Compound; System; Method; Remark; Outward kinetic energy left to the In once it has escaped (estimated after a recoil of 6.631 eV) [eV]; Outward kinetic energy left to the In once it has escaped (estimated after a recoil of 7.766 eV) [eV]; Outward kinetic energy left to the In once it has escaped (estimated after a recoil of 9.499 eV) [eV]
clean InP(110); recoil ejection of In from the surface, kick 25° from the outward normal at a random open azimuth to the In atom, which has 3 In-P bonds to the surface and lies 0.64 Å below the highest atom, 1.47 nm² cell at 0 K; r²SCAN molecular dynamics; not checked against measurements; 0.03; 0.86; 2.01